Simulation summary

| Crystal | System | Functional | Remark | Result |
|---|---|---|---|---|
| Ga2O3 in the amorphous phase | O atom (bonded to 3 Ga; 3.08 Å from the defect) (the 2nd highest in coupling of 3 such) at an O vacancy (charge 0; the missing O was bonded to 3 Ga; nearest metals Ga at 1.3 Å, Ga at 1.8 Å, Ga at 1.9 Å, Ga at 3.2 Å and Ga at 3.4 Å) | r²SCAN | such values missed their lab check; a learned potential made the glass; includes a lasting rearrangement of the glass | ¹⁷O quadrupolar coupling constant C_Q 5.89 MHz; quadrupole asymmetry parameter η 0.27 |
| amorphous In-Ga oxide (In:Ga = 1:1) | O atom (bonded to 2 In and 1 Ga; to 3 In and 1 Ga without the defect; 2.29 Å from the defect) at an O vacancy (charge 0; the missing O was bonded to 1 In and 2 Ga; nearest metals Ga at 1.7 Å, Ga at 1.7 Å, In at 2.5 Å, In at 2.9 Å and Ga at 3.2 Å) | HSE06 on r²SCAN geometries | such values missed their lab check; a learned potential made the glass | ¹⁷O quadrupolar coupling constant C_Q 5.13 MHz |
| amorphous InGaZnO4 of low density (4.75 g/cm³) | O atom (bonded to 3 In; 3.28 Å from the defect) at an O vacancy holding one H (charge +1; as H on metal; the missing O was bonded to 3 In; nearest metals In at 2.2 Å, In at 2.2 Å, In at 3.0 Å, Zn at 3.2 Å and In at 3.7 Å) | r²SCAN | such values missed their lab check; a learned potential made the glass; the sign means little, as η is near 1 | ¹⁷O quadrupolar coupling constant C_Q -4.03 MHz; quadrupole asymmetry parameter η 0.96 |
| non-crystalline In–Ga–Zn oxide with [In]:[Ga]:[Zn] = 3:1:1 | O atom (bonded to 4 In; 2.36 Å from the defect) at an O vacancy (charge +2; the missing O was bonded to 4 In; nearest metals In at 2.4 Å, Ga at 2.4 Å, In at 2.6 Å, In at 2.7 Å and In at 2.7 Å) | LAK on r²SCAN geometries | such values missed their lab check; a learned potential made the glass; the structure isn't a minimum in HSE06 | ¹⁷O quadrupolar coupling constant C_Q -3.25 MHz |
| non-crystalline In–Ga–Zn oxide with [In]:[Ga]:[Zn] = 1:1:4 | O atom (bonded to 1 Ga and 3 Zn; 2.94 Å from the defect) at an O vacancy holding two H (charge 0; as two H on metals; the missing O was bonded to 1 Ga and 2 Zn; nearest metals Zn at 1.8 Å, Zn at 1.9 Å, Ga at 2.4 Å, Zn at 3.3 Å and Ga at 3.3 Å) | r²SCAN | such values missed their lab check; a learned potential made the glass; the sign means little, as η is near 1 | ¹⁷O quadrupolar coupling constant C_Q -2.36 MHz; quadrupole asymmetry parameter η 0.97 |
| non-crystalline In–Ga–Zn oxide with [In]:[Ga]:[Zn] = 2:3:1 | O atom (bonded to 1 In, 1 Ga and 2 Zn at 1.88 to 2.20 Å), defect-free, quenched sample 2 | r²SCAN with semicore states | such values missed their lab check; a learned potential made the glass | ¹⁷O quadrupolar coupling constant C_Q -3.65 MHz |
| In2O3 in the amorphous phase | O atom (bonded to 4 In; 2.99 Å from the defect) at an O vacancy (charge +2; the missing O was bonded to 3 In; nearest metals In at 2.5 Å, In at 2.9 Å, In at 3.2 Å, In at 3.6 Å and In at 3.8 Å) | HSE06 on r²SCAN geometries | such values missed their lab check; a learned potential made the glass; includes a lasting rearrangement of the glass | ¹⁷O quadrupolar coupling constant C_Q -1.74 MHz |
| In-Zn-O in the amorphous phase (In:Zn at. ratio 5:1) | O atom (bonded to 3 In at 2.05 to 2.08 Å), defect-free, quenched sample 1 | r²SCAN with semicore states | such values missed their lab check; a learned potential made the glass | ¹⁷O quadrupolar coupling constant C_Q 6.17 MHz |